Computed values

According to r²SCAN, SnAlTi4N2 (P-6m2) has a 3d orbital population per Ti atom (occupied states) of 2.8, an occupied Ti 3d band center relative to the Fermi level of -2.59 eV, a 3p orbital population per Al atom (occupied states) of 2.3, an occupied Al 3p band center relative to the Fermi level of -2.88 eV, a 5s orbital population per Sn atom (occupied states) of 1.4 and an occupied Sn 5s band center relative to the Fermi level of -8.23 eV. According to r²SCAN, La3O7As (C2/m) has a 5d orbital population per La atom (occupied states) of 1.1, a normalized first moment of the occupied La 5d projected density of states about the VBM of -1.68 eV, a 4f orbital population per La atom (occupied states) of 0.2, a normalized first moment of the occupied La 4f projected density of states about the VBM of -0.91 eV, a 4s orbital population per As atom (occupied states) of 0.5 and a normalized first moment of the occupied As 4s projected density of states about the VBM of -8.01 eV. At the r²SCAN level, AlZr3B4 (Pmmm) shows a 4d orbital population per Zr atom (occupied states) of 3.0, an occupied Zr 4d band center relative to the Fermi level of -3.16 eV, a 3p orbital population per Al atom (occupied states) of 2.1, an occupied Al 3p band center relative to the Fermi level of -3.41 eV, a 2p orbital population per B atom (occupied states) of 2.5 and an occupied B 2p band center relative to the Fermi level of -4.41 eV. At the r2SCAN+rVV10 level, C10H18O5 (C2) shows a 2p orbital population per C atom (occupied states) of 2.7, a normalized first moment of the occupied C 2p projected density of states about the VBM of -4.64 eV, a 1s orbital population per H atom (occupied states) of 0.7, a normalized first moment of the occupied H 1s projected density of states about the VBM of -4.73 eV, a 2p orbital population per O atom (occupied states) of 4.6 and a normalized first moment of the occupied O 2p projected density of states about the VBM of -3.27 eV.